## CoSi2/Si (type A, 1/3 B in plane 2, doping 3 × 10²⁰ cm⁻³)
VASP (PBE) results
energy depth of EF within the slab's own electronic bands: 0.00 eV
decimal logarithm of the specific contact resistivity ρc on the n-doped semiconductor: -9.03 Ω cm²
base-10 logarithm of the contact resistivity to p-type material: -8.95 Ω cm²